{"compound": "MgZn5Se4Te2", "space_group": "P31m", "system": "(10-10) surface, 12.4 Å film", "method": "TM", "remark": "doubtful: it includes the strain energy of another functional's geometry", "surface energy σ [J/m2]": 0.3}
{"compound": "Ag2Cu7", "space_group": "R-3", "system": "(11-20) surface, 6.8 Å film", "method": "DFT-r2SCAN", "mean density of states in a window of roughly ±0.2 eV centred on EF [states/eV per atom]": 0.349}
{"compound": "VCl3", "space_group": "C2/m", "method": "rVV10", "mean density of states in a window of roughly ±0.2 eV centred on EF [states/eV per atom]": 0.846, "electron spin polarization in an energy window around EF [%]": 100, "maximum site-projected spin moment [Bohr magnetons]": 1.780}
{"compound": "Pt3Se4Te2", "system": "neutral tellurium monovacancy (VTe) (site 2 of 2) in a sheet, 27-atom cell, from the pure elements", "method": "DFT-PBEsol", "E_f [eV]": 2.0}